First-principles data

Ti4NiGe3 [I4/mcm]; DFT-r2SCAN; magnitude of the Ni quadrupole coupling constant 10.4 MHz; position of the highest-frequency peak in the nickel NQR spectrum 5.21 MHz
filled skutterudite YOs4P12; DFT-r2SCAN; plasma energy 1.70 eV; Fermi velocity v_F (rms) 2.49 ×10⁵ m/s; product of resistivity and mean free path 46.3 ×10⁻¹⁶ Ω m²
RbPm2F7 [Cmmm]; DFT-r2SCAN; m_e* along c 0.56 m₀; electron effective mass along [100] 0.61 m₀; conduction-band effective mass along b 0.65 m₀
ScHfGa4 [Immm]; DFT-r2SCAN; lightness in the CIE L*a*b* color space 77; a* value 1; yellowness (b*) -3; CIE 1976 a,b chroma 3
CuRhTeO6 [P-31c]; DFT-r2SCAN; magnetization 0.24 T; degree of spin polarisation at the Fermi energy -100 %
delafossite AgGaO2 [R-3m]; DFT-r2SCAN; Ag-site V_zz -17.7 ×10²¹ V/m²; silver electric field gradient (EFG) asymmetry parameter 0.00; Ga-site V_zz 3.12 ×10²¹ V/m²; gallium electric field gradient (EFG) asymmetry parameter 0.00; magnitude of the Ga quadrupole coupling constant 12.9 MHz; position of the highest-frequency peak in the gallium NQR spectrum 6.45 MHz
SrCeBr6 [C2/m]; r²SCAN+rVV10; shortest Ce–Br bond length 2.77 Å; shortest Sr–Br bond length 3.02 Å
BaLaTe4 [C2/m]; DFT-HSE06; computed VBM–CBM gap 0.0 eV
KIrZnH6 [P312]; DFT-r2SCAN; shortest Ir–H bond length 1.66 Å; shortest Zn–H bond length 1.95 Å; shortest K–H bond length 2.52 Å
YPd2In2 [P4/nmm]; DFT-r2SCAN; λ at the reflectance dip 460 nm; reflectivity at the dip 41 %
SrAg11Zn [C2/m]; DFT-r2SCAN; volume per atom 19 Å^3/atom
La2Cu2Au [C2/m]; DFT-r2SCAN; avg. Bader charge (La) 1.38 e; avg. Bader charge (Cu) -0.74 e; avg. Bader charge (Au) -1.28 e